Calculated properties

Task: estimate the harmonic transition-state theory on optB88-vdW//rev-vdW-DF2 result for *TiNBr3 → *TiNBr2 + *Br on the N/Ti-terminated TiN(100) facet (remark: the same calculation in rev-vdW-DF2 missed its lab check on barriers).
Answer: log10(k_1/s⁻¹), forward step, T = 200 °C 7.7, log10(k_1/s⁻¹), forward step, T = 300 °C 8.6, log10(k_1/s⁻¹), forward step, T = 400 °C 9.2 and log10 of the reverse rate coefficient in s⁻¹ per surface site at 300 °C, for unit coverages of the reacting species 9.4

Q: What does DFT-HSE06 give for a regular Si-Si bond with added F near the interface of SiO2 on Si(001) (0.2 Å into the amorphous SiO2 from interface 2) (remark: one site in one model; the passivant doesn't stay bonded at the defect; this method missed its lab check)?
A: The ε(+1/-1) − E_VBM, Si is 0.63 eV.

Task: estimate the r2SCAN+rVV10//rev-vdW-DF2 result for Ru(hfac)2(CO)2 adsorbed on Ru(0001) (hfac: hexafluoroacetylacetonate) (remark: the same calculation in rev-vdW-DF2 missed its lab check).
Answer: adsorption energy E_ads (negative = bound) -4.46 eV and formation energy referenced to solid Ru and gas-phase CH4, H2O, HF and H2 20.57 eV

Task: estimate the ωB97X-D3(BJ) result for gaseous Ga(CF3)⁻ (doublet, anion of: (trifluoromethyl)gallium).
Answer: q_Hirshfeld(Ga) -0.46 e, net charge on the trifluoromethyl ligand from Hirshfeld population analysis -0.54 e, Hirshfeld spin density on Ga 0.90 and Hirshfeld spin population of the trifluoromethyl group 0.10

Task: estimate the DFT-r2SCAN result for the silicon–silicon complex (Si_Hf–Si_Hf) in HfZrO4 (space group Pc) (polar orthorhombic phase, Hf and Zr in alternate (001) planes, charge 0, atom: O with 1 Si at 1.71 Å and 2 Zr at 2.07 to 2.23 Å, 1.7 Å from the defect).
Answer: ground-state Bader charge of O -1.43 e and Δq_Bader(O) relative to the pristine bulk -0.09 e

Task: estimate the ωB97X-D3(BJ) result for gaseous SiH2ClI⁺ (doublet, cation of: chloroiodosilane).
Answer: Hirshfeld spin density on Cl 0.10 and Hirshfeld spin density on I 0.89

Task: estimate the DFT-HSE06 result for hafnium hopping between interstitial positions in 4H-SiC (space group P63mc) (path: the lowest for long-range travel within one plane, charge +4) (remark: a rival form or path lies close; not checked against measurements).
Answer: lowest principal value of the elastic dipole difference, saddle point minus orientation-averaged ground state (positive = expansive) -21.9 eV, middle eigenvalue of ΔP = P_saddle − ⟨P_ground state⟩, with ⟨ ⟩ the average over orientations (positive for lattice expansion) -9.7 eV and ΔP_max, largest principal elastic dipole of the transition state after subtracting the orientation-averaged ground-state dipole (positive for dilatation of the crystal) 37.2 eV

Q: What does DFT-r2SCAN give for F-43m SiGe containing 8.7×10²⁰ cm⁻³ of Al_Ge defects (3.7% of Ge sites) (ordered alloy, periodic array of neutral dopants, at the undoped r2SCAN lattice, no spin-orbit coupling) (remark: not checked against measurements)?
A: The VBM shift upon doping, with host-core alignment is 0.121 eV, the spectral weight retained by the valence band edge is 94 %, the Al contribution to the valence band maximum is 2.9 %, the ΔE_C on doping (host-core aligned) is 0.061 eV, the retained spectral weight at the conduction band minimum (CBM) is 99 % and the atom-projected weight of Al at the conduction band edge E_C is 1.1 %.